Computed values

Crystal, Symmetry, System, Theory, Mean density of states in a window of roughly ±0.4 eV centred on EF [states/eV per atom]
CaF2-type Al2Pt, -, "Lu_Pt, sublattice concentration 1/16", LDA, 0.377
ordered Sn0.5Ge0.4Si0.1, "Cm, #8", -, r²SCAN+SOC, 0.059
WC-type NNb, -, "Mo_Nb, sublattice concentration 1/18", LDA, 0.112
V2CS, P63/mmc, -, PBEsol, 0.714
AgAl2Cu2Pt3, "Pmmm, #47", "Pd_Cu, sublattice concentration 1/8", r2SCAN, 0.231
Hf4Nb2Al3C3, C2/c, "Zn substituting for Al (site 2 of 2), 1 in 6", HSE06, 0.283
Pd2Au3In3, P31m, "Ag substituting for Au, 1 in 9", PBEsol, 0.236
ordered Mg0.25Zn0.75Cu, "P4/mmm, #123", "Ga_Zn (site 3 of 3), sublattice concentration 1/12", HSE06, 0.219
Hf5Pt3, "P63/mcm, #193", -, MS-PBEl, 0.846
N7Nb2Ti3W2, "P3m1, #156", -, r²SCAN+D3(BJ)-ATM+SOC, 0.356
rocksalt AsGa, "Fm-3m, #225", -, BLYP, 0.516
Ba4CuPdZn2, "P-6m2, #187", "Au_Pd, sublattice concentration 1/4", HSE06, 0.723